Calculated properties

When Ba2Zn2SiGa (P-6m2) is calculated with PBEsol, the density of states within about 0.2 eV of the Fermi energy is 0.570 states/eV per atom, the Voigt–Reuss–Hill shear modulus is 22.06 GPa, the modulus of elasticity (Hill average) is 56.52 GPa, the C11 is 77.12 GPa, the C12 is 36.09 GPa and the C13 is 24.08 GPa.

We ran HSE06 on TiZn3 (P63/mmc) (on the lattice of ZrZn3) and found that its density of states within about 0.2 eV of the Fermi energy is 0.459 states/eV per atom.

When Pd5SnSe2 (I4/mmm) (+1.5% biaxial strain in the (001) plane) is calculated with r2SCAN+D3(BJ)-ATM, the density of states within about 0.2 eV of the Fermi energy is 0.476 states/eV per atom, the strain energy is 2.360 meV/atom and the mean in-plane stress (negative in compression) is 1.243 GPa.

We ran PBEsol+SOC on TaRu2Ag (I-4m2) and found that its density of states within about 0.2 eV of the Fermi energy is 1.241 states/eV per atom.

We ran LDA on VCu2 (P6/mmm) and found that its density of states within about 0.2 eV of the Fermi energy is 0.377 states/eV per atom and its mean Fermi speed is 3.864 10⁵ m/s.

When Mn3Pt2 (P4/mmm) (on the lattice of Mn3Ni2) is calculated with r²SCAN (remark: doubtful: it relaxed to a cell whose proportions differ from the given one's by over 8%), the density of states within about 0.2 eV of the Fermi energy is 0.550 states/eV per atom, the spin polarization near E_F is -28.44 % and the largest atomic spin magnetic moment is 3.989 μ_B.

When Zr2TaSi2 (P4/mbm) is calculated with WC, the density of states within about 0.2 eV of the Fermi energy is 0.415 states/eV per atom.

When IrAuIn2 (Pmmm) is calculated with SOGGA, the density of states within about 0.2 eV of the Fermi energy is 0.402 states/eV per atom and the mean Fermi speed is 7.210 10⁵ m/s.

When CuScSe2 (P4/mmm) is calculated with PBEsol, the density of states within about 0.2 eV of the Fermi energy is 0.363 states/eV per atom, the mean Fermi speed is 4.688 10⁵ m/s, the Voigt–Reuss–Hill shear modulus is 32.07 GPa, the modulus of elasticity (Hill average) is 86.02 GPa, the C11 is 137.6 GPa and the C12 is 66.71 GPa.

When HfAgGa (P-6m2) is calculated with rev-vdW-DF2, the density of states within about 0.2 eV of the Fermi energy is 0.549 states/eV per atom, the mean Fermi speed is 4.546 10⁵ m/s, the Voigt–Reuss–Hill shear modulus is 57.12 GPa, the modulus of elasticity (Hill average) is 147.6 GPa, the C11 is 205.5 GPa and the C12 is 86.66 GPa.

We ran PBEsol on NbAl (Fd-3m) and found that its density of states within about 0.2 eV of the Fermi energy is 0.830 states/eV per atom, its Drude ħω_p (rms average over x, y and z) is 5.063 eV and its ρ_0λ averaged over transport directions is 10.22 10⁻¹⁶ Ω m².

We ran SOGGA on LaRu2BGe2 (P4/mmm) (remark: doubtful: the average over energy may be far from the value at the Fermi level itself, and can even change the other way) and found that its density of states within about 0.2 eV of the Fermi energy is 0.472 states/eV per atom.

We ran PBEsol on CuGaO2 (I-42d) and found that its density of states within about 0.2 eV of the Fermi energy is 0.515 states/eV per atom.

We ran TM on A15 V3Pt (+1.5% uniaxial strain along [110], other dimensions held) and found that its density of states within about 0.2 eV of the Fermi energy is 1.449 states/eV per atom.

When LaZnAs (P3m1) is calculated with PBEsol, the density of states within about 0.2 eV of the Fermi energy is 0.149 states/eV per atom, the Voigt–Reuss–Hill shear modulus is 43.78 GPa, the modulus of elasticity (Hill average) is 108.2 GPa, the C11 is 138.4 GPa, the C12 is 42.48 GPa and the C13 is 50.28 GPa.

When YCo2Ge2 (I4/mmm) (+3% biaxial strain in the (001) plane, other dimensions held) is calculated with WC, the density of states within about 0.2 eV of the Fermi energy is 0.886 states/eV per atom.